First-principles data

Q: What does HSE06 on r2SCAN geometries give for an O atom (bonded to 3 Ga; 2.86 Å from the defect) at interstitial H (charge -1; as H on metal; nearest metals Ga at 1.6 Å, Ga at 2.0 Å, Ga at 3.1 Å, Ga at 3.6 Å and Ga at 3.6 Å) in non-crystalline Ga$_2$O$_3$ (remark: such values missed their lab check; a learned potential made the glass; usually not the lowest form at this charge)?
A: The nuclear quadrupole coupling constant C_Q of ¹⁷O is 5.73 MHz.